Computed values

The band of the Si-H stretch of SiH2 bonded to two Si (the lower in wavenumber of 2 such; one mode per cell) at the reacting site before the step Cl* + H* → HCl(g) (with both atoms from the first of two neighbouring top atoms that aren't dimerised (SiH-Cl and SiH-H); each site atom also has an outer H) on Si(001)-2×1 with all other surface sites capped by H (2.4 nm² surface cell) was studied in rev-vdW-DF2 (remark: not checked against measurements), where its infrared intensity (per cell, field normal to the surface) equals 2.9 km/mol.
Within r²SCAN+rVV10, the band of the Hf-Cl stretch of Cl bonded to Hf (one mode per cell) at the reacting site after the step Hf-O-H* + HfCl4 → Hf-O-HfCl3* + HCl (earlier: HfCl4 binds at O-H and loses Cl as HCl, then H2O replaces the grafted group's Cl with OH, releasing HCl (three times)) on α-cristobalite SiO2(101) with a single-silanol density of 4.9 nm⁻² (1.6 nm² surface cell) (remark: not checked against measurements; the product may have lower forms; less sure, as it couples to atoms that were held) is found to have an infrared intensity (per cell, field normal to the surface) of 0.4 km/mol.